| formula | symmetry | system | method | calculated largest gap near E_F [eV] | calculated HOMO-LUMO gap [eV] | measured |
|---|---|---|---|---|---|---|
| GeO₄Sn | #65 | neutral oxygen vacancy (next to 2 Ge and 1 Sn), 24-atom cell | GGA-PBE | 1.693 | 1.693 | - |
| α-quartz O₂Si | #152 | neutral oxygen vacancy, 27-atom cell | GGA-PBEsol | 5.435 | 5.435 | undoped O2Si (quartz, P3121): band gap = 9.0 eV (approximate) |
| S₇SeSn₄ | #6 | phosphorus substituting for sulfur (site 5 of 5), 14.3% P | PBE+D3(BJ) | 0.316 | 0.000 | - |
| Cu2ZnSnS4 | I-4 | Pb substituting for Cu (site 2 of 2), 1 in 8 | LDA | 0.359 | 0.000 | - |